DFT results

orthorhombic CuC4H4O4·H2O (Pmn2_1, #31)
functional: derived from the RPA on the spins' coupling (on r2SCAN+U's orbitals)
remark: too small to rank the orders
RPA energy of the ferromagnetic state relative to the most stable antiparallel order: 0.0 meV per magnetic atom

B20 OsSi
functional: HSE06
calculated E_gap: 1.1 eV
measured: band gap 0.34 eV (cubic)